Simulation summary

GGA-PBEsol gives MnPbAgLiCl6 (space group No. 146) a volume of 24.2 Å³/atom.

r²SCAN predicts that a (100) slab of MoNb8 (space group No. 139) (9.8 Å thick layer) has a surface energy of 2.49 J/m2.

B3LYP gives ZnCd3Se4 (space group No. 38) a calculated widest gap near the Fermi level of 1.775 eV and a calculated gap between filled and empty levels of 1.775 eV.

Stillinger-Weber (force field) predicts that CdZn2Se3 (space group P3m1) has a volume of 24.3 Å³/atom.

r²SCAN+rVV10 predicts that MnFeCo2Ni4 (space group P-4m2) has a density of states within about 0.4 eV of the Fermi level of 0.689 states/eV per atom, a spin polarisation near the Fermi level of -52.89 % and a largest spin moment on one atom of 3.518 μB.

PET-OMAD-S (machine-learned potential) gives ScHfIr2 (space group I4/mmm) an elastic constant C44 of 89.40 GPa, a Poisson's ratio (Hill average) of 0.333, a longitudinal speed of sound in a polycrystal of 4.310 km/s, a transverse speed of sound in a polycrystal of 2.157 km/s and an elastic Debye temperature of 281.9 K.

r²SCAN gives SrNi2Si (space group Pmmn) a density of states within about 0.2 eV of the Fermi level of 0.361 states/eV per atom.

HSE predicts that RhTi2 (space group No. 139) has a density of states within about 0.4 eV of the Fermi level of 0.356 states/eV per atom.